Zr<sub>4</sub>Mo (C2/m, No. 12) was studied in DFT-r2SCAN, where its mean bond length between the Zr site and its 14 nearest neighbours equals 3.262 Å.